First-principles data

Within rev-vdW-DF2, the band of the Si-O stretch of OH bonded to Si (mixed with the bend of OH bonded to Si; motion of the slab's own bonds; one mode per cell) at the reacting site after the step O-HfCl3* + H → O-HfCl2* + HCl (earlier: HfCl4 binds at O-H and loses Cl as HCl) on α-cristobalite SiO2(101) with a single-silanol density of 4.9 nm⁻² (1.6 nm² cell) (remark: such values missed their lab check in r2SCAN+rVV10; the product may have lower forms; less sure, as it couples to atoms that were held) is found to have a harmonic wavenumber of 854 cm-1.